Computed values

| compound | system | functional | remark | initial-state oxygen 1s core-electron binding energy minus its mean value in the film without defects [eV] | initial-state O 1s core-level binding energy shift relative to the same atom in the defect-free structure [eV] |
|---|---|---|---|---|---|
| amorphous In-Ga-Zn-O (In:Ga:Zn = 1:1:4) | O atom (bonded to 1 In and 3 Zn; 3.46 Å from the defect) at interstitial H (charge +1; as a hydroxyl; nearest metals Zn at 2.3 Å, Ga at 2.6 Å, Ga at 2.7 Å, In at 2.9 Å and Zn at 2.9 Å) | r2SCAN meta-GGA | not checked against measurements; a learned potential made the glass; without the cell's charged background, about 0.2 eV higher per unit of positive charge; with the core hole its sign may differ | 0.02 | 0.10 |
| a-Ga-Zn-O (cation ratio Ga:Zn = 1:2) | O atom (bonded to 4 Zn; 2.60 Å from the defect) at an O vacancy (charge +2; the missing O was bonded to 1 Ga and 2 Zn; nearest metals Zn at 1.9 Å, Ga at 2.2 Å, Zn at 2.6 Å, Ga at 3.2 Å and Ga at 3.9 Å) | r2SCAN meta-GGA | not checked against measurements; a learned potential made the glass; includes a lasting rearrangement of the glass; without the cell's charged background, about 0.2 eV higher per unit of positive charge; with the core hole its sign may differ | 0.08 | 0.30 |
| a-Ga-Zn-O (cation ratio Ga:Zn = 2:1) | O atom (bonded to 2 Ga and 1 Zn; 3.07 Å from the defect) at interstitial H (charge -1; as a hydroxyl; nearest metals Ga at 2.3 Å, Zn at 2.4 Å, Ga at 2.5 Å, Ga at 2.5 Å and Zn at 2.7 Å) | r2SCAN meta-GGA | not checked against measurements; a learned potential made the glass; metals trap two of the electrons; includes a lasting rearrangement of the glass; without the cell's charged background, about 0.2 eV higher per unit of positive charge; with the core hole its sign may differ | -0.12 | 0.51 |
| amorphous In-Ga-Zn-O (In:Ga:Zn = 5:1:6) | O atom (bonded to 3 In and 1 Zn; 3.97 Å from the defect) at interstitial H (charge +1; as a hydroxyl; nearest metals Ga at 2.6 Å, In at 2.7 Å, In at 2.8 Å, In at 2.9 Å and Zn at 3.3 Å) | r2SCAN meta-GGA | not checked against measurements; a learned potential made the glass; without the cell's charged background, about 0.2 eV higher per unit of positive charge; with the core hole its sign may differ | 0.14 | 0.05 |
| amorphous InGaZnO4 with a low mass density of 4.75 g cm⁻³ | O atom (of a hydroxyl; neighbours Zn at 1.98 Å (which has 4 O), Zn at 2.10 Å (3 O), In at 2.44 Å (5 O); H at 0.976 Å; 0.98 Å from the defect) at two interstitial H from a split H2 (charge 0; as one H on metal and a hydroxyl; the metals nearest to either H are In at 1.7 Å, Zn at 2.4 Å, Zn at 2.4 Å, In at 2.8 Å and Zn at 3.4 Å) | r2SCAN meta-GGA | not checked against measurements; a learned potential made the glass; the structure isn't a minimum in HSE06; with the core hole its sign may differ | 1.14 | 1.53 |
| a-In-Zn-O (cation ratio In:Zn = 1:3) | O atom (bonded to 4 Zn; 3.46 Å from the defect) at interstitial H (charge -1; as a hydroxyl; nearest metals In at 2.5 Å, Zn at 2.5 Å, Zn at 2.6 Å, Zn at 2.6 Å and Zn at 2.7 Å) | r2SCAN meta-GGA | not checked against measurements; a learned potential made the glass; it may ionize in a larger cell; metals trap two of the electrons, and in HSE06 such forms are almost never as stable as charge +1; includes a lasting rearrangement of the glass; without the cell's charged background, about 0.2 eV higher per unit of positive charge; with the core hole its sign may differ | -0.10 | -0.11 |
| amorphous In-Ga-Zn oxide (In:Ga:Zn = 4:1:1) | O atom (bonded to 3 In; 2.64 Å from the defect) at interstitial H (charge +1; as a hydroxyl; nearest metals In at 2.4 Å, In at 2.6 Å, In at 2.7 Å, Ga at 2.8 Å and Ga at 2.8 Å) | r2SCAN meta-GGA | not checked against measurements; a learned potential made the glass; includes a lasting rearrangement of the glass; without the cell's charged background, about 0.2 eV higher per unit of positive charge; with the core hole its sign may differ | -0.48 | 0.08 |
| amorphous In-Ga-Zn-O (In:Ga:Zn = 3:1:1) | O atom (bonded to 2 In and 2 Ga; to 2 In and 1 Ga without the defect; 2.86 Å from the defect) at interstitial H (charge -1; as H on metal; nearest metals Zn at 1.6 Å, In at 1.9 Å, In at 3.0 Å, In at 3.4 Å and In at 3.5 Å) | r2SCAN meta-GGA | not checked against measurements; a learned potential made the glass; usually not the lowest form at this charge; without the cell's charged background, about 0.2 eV higher per unit of positive charge; with the core hole its sign may differ | -0.12 | 0.23 |
| amorphous In-Ga-Zn-O (In:Ga:Zn = 2:3:1) | O atom (bonded to 1 In, 2 Ga and 1 Zn; 3.92 Å from the defect) at an O vacancy with one H 6.0 Å away (charge -1; as H on metal; the missing O was bonded to 1 In and 2 Ga; the metals nearest to the vacant site are In at 2.0 Å, Zn at 2.3 Å, Ga at 2.5 Å, Ga at 3.0 Å and In at 3.1 Å) | r2SCAN meta-GGA | not checked against measurements; a learned potential made the glass; it may ionize in a larger cell; metals trap two of the electrons, and in HSE06 such forms are almost never as stable as charge +1; without the cell's charged background, about 0.2 eV higher per unit of positive charge; with the core hole its sign may differ | -0.41 | 0.22 |
| a-Ga-Zn-O (cation ratio Ga:Zn = 5:1) | O atom (bonded to 3 Ga; 2.66 Å from the defect) at an O vacancy with one H 2.9 Å away (charge -1; as H on metal; the missing O was bonded to 3 Ga; the metals nearest to the vacant site are Ga at 1.6 Å, Ga at 1.6 Å, Ga at 2.1 Å, Ga at 3.4 Å and Ga at 3.4 Å) | r2SCAN meta-GGA | not checked against measurements; a learned potential made the glass; metals trap two of the electrons; without the cell's charged background, about 0.2 eV higher per unit of positive charge; with the core hole its sign may differ | -0.27 | -0.01 |
| a-In-Zn-O (cation ratio In:Zn = 5:1) | O atom (bonded to 2 In and 1 Zn; to 3 In and 1 Zn without the defect; 2.15 Å from the defect) at an O vacancy (charge +2; the missing O was bonded to 2 In and 1 Zn; nearest metals Zn at 2.1 Å, In at 2.5 Å, In at 2.5 Å, Zn at 2.6 Å and In at 3.4 Å) | r2SCAN meta-GGA | not checked against measurements; a learned potential made the glass; without the cell's charged background, about 0.2 eV higher per unit of positive charge; with the core hole its sign may differ | -0.03 | 0.15 |
| a-In-Zn-O (cation ratio In:Zn = 1:5) | O atom (bonded to 2 In and 2 Zn; 3.33 Å from the defect) at interstitial H (charge +1; as a hydroxyl; nearest metals Zn at 2.4 Å, Zn at 2.6 Å, Zn at 2.6 Å, Zn at 2.8 Å and Zn at 2.9 Å) | r2SCAN meta-GGA | not checked against measurements; a learned potential made the glass; includes a lasting rearrangement of the glass; without the cell's charged background, about 0.2 eV higher per unit of positive charge; with the core hole its sign may differ | 0.76 | -0.24 |